At the PBEsol level, the Σ11 (110)/(-7 -7 12)[1-10] asymmetric tilt grain boundary in bcc W (remark: the same calculation in r2SCAN missed its lab check) shows a grain boundary energy of 2.668 J/m².